Calculated properties

| Compound | Space group | System | Theory | Result |
|---|---|---|---|---|
| ZrTi4C5 | R-3m | spin-orbit: if heavy | DFT-r2SCAN | phonon-limited resistivity at 300 K along the most conductive direction (r2SCAN, with any spin-orbit correction) 14.25 μΩ cm; resistivity anisotropy ρ_max/ρ_min (r2SCAN, with any spin-orbit correction) 1.05; r2SCAN Ziman electron-phonon resistivity at 77 K, SOC-corrected where applicable 0.57 μΩ cm; temperature coefficient of the phonon-limited resistivity at 300 K 0.537 % per K; Drude relaxation time at 300 K (r2SCAN, with any spin-orbit correction) 25.6 fs; Drude plasma energy at the r2SCAN level, with any correction for the spin-orbit interaction 3.64 eV |
| Zr2BS | P6_3/mmc | spin-orbit: if heavy | DFT-r2SCAN | phonon-limited resistivity at 300 K along the most conductive direction (r2SCAN, with any spin-orbit correction) 19.62 μΩ cm; resistivity anisotropy ρ_max/ρ_min (r2SCAN, with any spin-orbit correction) 7.99; resistivity due to phonon scattering at 77 K, calculated with Ziman's formula 2.78 μΩ cm; r2SCAN phonon-limited temperature coefficient of resistivity α at 300 K with any correction for spin-orbit coupling 0.423 % per K; Drude relaxation time at 300 K (r2SCAN, with any spin-orbit correction) 10.7 fs; Drude plasma energy at the r2SCAN level, with any correction for the spin-orbit interaction 4.07 eV |
| ZrBeB | P6_3/mmc | spin-orbit: if heavy | DFT-r2SCAN | phonon-limited resistivity at 300 K along the most conductive direction (r2SCAN, with any spin-orbit correction) 13.72 μΩ cm; resistivity anisotropy ρ_max/ρ_min (r2SCAN, with any spin-orbit correction) 1.10; r2SCAN Ziman electron-phonon resistivity at 77 K, SOC-corrected where applicable 1.01 μΩ cm; temperature coefficient of the phonon-limited resistivity at 300 K 0.464 % per K; Drude relaxation time at 300 K (r2SCAN, with any spin-orbit correction) 11.0 fs; Drude plasma energy at the r2SCAN level, with any correction for the spin-orbit interaction 5.60 eV |
| Zr3BeB5 | P-62m | spin-orbit: if heavy | DFT-r2SCAN | phonon-limited resistivity at 300 K along the most conductive direction (r2SCAN, with any spin-orbit correction) 8.08 μΩ cm; resistivity anisotropy ρ_max/ρ_min (r2SCAN, with any spin-orbit correction) 1.42; r2SCAN Ziman electron-phonon resistivity at 77 K, SOC-corrected where applicable 0.48 μΩ cm; r2SCAN phonon-limited temperature coefficient of resistivity α at 300 K with any correction for spin-orbit coupling 0.504 % per K; Drude scattering time τ at 300 K 24.1 fs; plasma energy ħω_p (r2SCAN) 4.76 eV |
| Sc2CoGa2Al10 | P4/mmm | spin-orbit: if heavy | DFT-r2SCAN | phonon-limited resistivity at 300 K along the most conductive direction (r2SCAN, with any spin-orbit correction) 9.45 μΩ cm; resistivity anisotropy ρ_max/ρ_min (r2SCAN, with any spin-orbit correction) 4.55; r2SCAN Ziman electron-phonon resistivity at 77 K, SOC-corrected where applicable 1.40 μΩ cm; r2SCAN phonon-limited temperature coefficient of resistivity α at 300 K with any correction for spin-orbit coupling 0.389 % per K; Drude relaxation time at 300 K (r2SCAN, with any spin-orbit correction) 13.1 fs; Drude plasma energy at the r2SCAN level, with any correction for the spin-orbit interaction 5.41 eV |
| Sc2InC | P6_3/mmc | spin-orbit: if heavy | DFT-r2SCAN | phonon-limited resistivity at 300 K along the most conductive direction (r2SCAN, with any spin-orbit correction) 12.69 μΩ cm; resistivity anisotropy ρ_max/ρ_min (r2SCAN, with any spin-orbit correction) 57.18; r2SCAN Ziman electron-phonon resistivity at 77 K, SOC-corrected where applicable 3.67 μΩ cm; r2SCAN phonon-limited temperature coefficient of resistivity α at 300 K with any correction for spin-orbit coupling 0.355 % per K; Drude relaxation time at 300 K (r2SCAN, with any spin-orbit correction) 16.1 fs; Drude plasma energy at the r2SCAN level, with any correction for the spin-orbit interaction 4.02 eV |
| CoNiSi4 | P4/mmm | - | DFT-r2SCAN | phonon-limited resistivity at 300 K along the most conductive direction (r2SCAN, with any spin-orbit correction) 6.10 μΩ cm |
| Zr2B2N | R-3m | spin-orbit: if heavy | DFT-r2SCAN | phonon-limited resistivity at 300 K along the most conductive direction (r2SCAN, with any spin-orbit correction) 12.08 μΩ cm; resistivity anisotropy ρ_max/ρ_min (r2SCAN, with any spin-orbit correction) 1.06; resistivity due to phonon scattering at 77 K, calculated with Ziman's formula 0.82 μΩ cm; r2SCAN phonon-limited temperature coefficient of resistivity α at 300 K with any correction for spin-orbit coupling 0.470 % per K; Drude relaxation time at 300 K (r2SCAN, with any spin-orbit correction) 11.3 fs; Drude plasma energy at the r2SCAN level, with any correction for the spin-orbit interaction 5.88 eV |
| La2Zn3Ga5 | P-4m2 | spin-orbit: if heavy | DFT-r2SCAN | phonon-limited resistivity at 300 K along the most conductive direction (r2SCAN, with any spin-orbit correction) 18.80 μΩ cm; resistivity anisotropy ρ_max/ρ_min (r2SCAN, with any spin-orbit correction) 2.38; r2SCAN Ziman electron-phonon resistivity at 77 K, SOC-corrected where applicable 4.41 μΩ cm; r2SCAN phonon-limited temperature coefficient of resistivity α at 300 K with any correction for spin-orbit coupling 0.351 % per K; Drude relaxation time at 300 K (r2SCAN, with any spin-orbit correction) 13.8 fs; Drude plasma energy at the r2SCAN level, with any correction for the spin-orbit interaction 3.90 eV |
| RuRh3In4 | R3 | - | DFT-r2SCAN | phonon-limited resistivity at 300 K along the most conductive direction (r2SCAN, with any spin-orbit correction) 48.07 μΩ cm |
| MgSc2ZrN4 | P4/mmm | spin-orbit: if heavy | DFT-r2SCAN | phonon-limited resistivity at 300 K along the most conductive direction (r2SCAN, with any spin-orbit correction) 86.44 μΩ cm; resistivity anisotropy ρ_max/ρ_min (r2SCAN, with any spin-orbit correction) 7.16; r2SCAN Ziman electron-phonon resistivity at 77 K, SOC-corrected where applicable 6.43 μΩ cm; temperature coefficient of the phonon-limited resistivity at 300 K 0.498 % per K; Drude relaxation time at 300 K (r2SCAN, with any spin-orbit correction) 14.3 fs; Drude plasma energy at the r2SCAN level, with any correction for the spin-orbit interaction 1.68 eV |
| Sc2MgTiB4N2 | R-3m | spin-orbit: if heavy | DFT-r2SCAN | phonon-limited resistivity at 300 K along the most conductive direction (r2SCAN, with any spin-orbit correction) 7.61 μΩ cm; resistivity anisotropy ρ_max/ρ_min (r2SCAN, with any spin-orbit correction) 17.40; r2SCAN Ziman electron-phonon resistivity at 77 K, SOC-corrected where applicable 0.27 μΩ cm; temperature coefficient of the phonon-limited resistivity at 300 K 0.576 % per K; Drude relaxation time at 300 K (r2SCAN, with any spin-orbit correction) 48.7 fs; Drude plasma energy at the r2SCAN level, with any correction for the spin-orbit interaction 3.01 eV |
| NaCaB4C4 | I422 | spin-orbit: if heavy | DFT-r2SCAN | phonon-limited resistivity at 300 K along the most conductive direction (r2SCAN, with any spin-orbit correction) 18.49 μΩ cm; resistivity anisotropy ρ_max/ρ_min (r2SCAN, with any spin-orbit correction) 2.45; r2SCAN Ziman electron-phonon resistivity at 77 K, SOC-corrected where applicable 1.83 μΩ cm; temperature coefficient of the phonon-limited resistivity at 300 K 0.513 % per K; Drude relaxation time at 300 K (r2SCAN, with any spin-orbit correction) 17.2 fs; Drude plasma energy at the r2SCAN level, with any correction for the spin-orbit interaction 3.52 eV |
| NiCu3Zn2 | P4/mmm | spin-orbit: if heavy | DFT-r2SCAN | phonon-limited resistivity at 300 K along the most conductive direction (r2SCAN, with any spin-orbit correction) 2.84 μΩ cm; resistivity anisotropy ρ_max/ρ_min (r2SCAN, with any spin-orbit correction) 1.37; r2SCAN Ziman electron-phonon resistivity at 77 K, SOC-corrected where applicable 0.53 μΩ cm; r2SCAN phonon-limited temperature coefficient of resistivity α at 300 K with any correction for spin-orbit coupling 0.362 % per K; Drude relaxation time at 300 K (r2SCAN, with any spin-orbit correction) 25.3 fs; Drude plasma energy at the r2SCAN level, with any correction for the spin-orbit interaction 7.48 eV |
| ScBeSi | P63/mmc | spin-orbit: if heavy | DFT-r2SCAN | phonon-limited resistivity at 300 K along the most conductive direction (r2SCAN, with any spin-orbit correction) 12.96 μΩ cm; resistivity anisotropy ρ_max/ρ_min (r2SCAN, with any spin-orbit correction) 1.35; r2SCAN Ziman electron-phonon resistivity at 77 K, SOC-corrected where applicable 0.91 μΩ cm; r2SCAN phonon-limited temperature coefficient of resistivity α at 300 K with any correction for spin-orbit coupling 0.433 % per K; Drude relaxation time at 300 K (r2SCAN, with any spin-orbit correction) 15.3 fs; Drude plasma energy at the r2SCAN level, with any correction for the spin-orbit interaction 4.75 eV |
| AlTi4N3 | P6_3/mmc | spin-orbit: if heavy | DFT-r2SCAN | phonon-limited resistivity at 300 K along the most conductive direction (r2SCAN, with any spin-orbit correction) 44.04 μΩ cm; resistivity anisotropy ρ_max/ρ_min (r2SCAN, with any spin-orbit correction) 1.03; r2SCAN Ziman electron-phonon resistivity at 77 K, SOC-corrected where applicable 2.59 μΩ cm; temperature coefficient of the phonon-limited resistivity at 300 K 0.463 % per K; Drude relaxation time at 300 K (r2SCAN, with any spin-orbit correction) 39.7 fs; Drude plasma energy at the r2SCAN level, with any correction for the spin-orbit interaction 1.66 eV |
| Zr2TiB6 | P6/mmm | spin-orbit: if heavy | DFT-r2SCAN | phonon-limited resistivity at 300 K along the most conductive direction (r2SCAN, with any spin-orbit correction) 5.64 μΩ cm; resistivity anisotropy ρ_max/ρ_min (r2SCAN, with any spin-orbit correction) 1.42; r2SCAN Ziman electron-phonon resistivity at 77 K, SOC-corrected where applicable 0.26 μΩ cm; r2SCAN phonon-limited temperature coefficient of resistivity α at 300 K with any correction for spin-orbit coupling 0.528 % per K; Drude relaxation time at 300 K (r2SCAN, with any spin-orbit correction) 46.3 fs; Drude plasma energy at the r2SCAN level, with any correction for the spin-orbit interaction 4.11 eV |
| CoRhAl6 | P31m | spin-orbit: if heavy | DFT-r2SCAN | phonon-limited resistivity at 300 K along the most conductive direction (r2SCAN, with any spin-orbit correction) 15.62 μΩ cm; resistivity anisotropy ρ_max/ρ_min (r2SCAN, with any spin-orbit correction) 1.58; r2SCAN Ziman electron-phonon resistivity at 77 K, SOC-corrected where applicable 2.43 μΩ cm; r2SCAN phonon-limited temperature coefficient of resistivity α at 300 K with any correction for spin-orbit coupling 0.380 % per K; Drude relaxation time at 300 K (r2SCAN, with any spin-orbit correction) 20.4 fs; plasma energy ħω_p (r2SCAN) 3.67 eV |
| Li2NiSi | F-43m | spin-orbit: if heavy | DFT-r2SCAN | phonon-limited resistivity at 300 K along the most conductive direction (r2SCAN, with any spin-orbit correction) 7.84 μΩ cm; resistivity anisotropy ρ_max/ρ_min (r2SCAN, with any spin-orbit correction) 1.00; r2SCAN Ziman electron-phonon resistivity at 77 K, SOC-corrected where applicable 0.86 μΩ cm; r2SCAN phonon-limited temperature coefficient of resistivity α at 300 K with any correction for spin-orbit coupling 0.400 % per K; Drude relaxation time at 300 K (r2SCAN, with any spin-orbit correction) 12.6 fs; Drude plasma energy at the r2SCAN level, with any correction for the spin-orbit interaction 7.05 eV |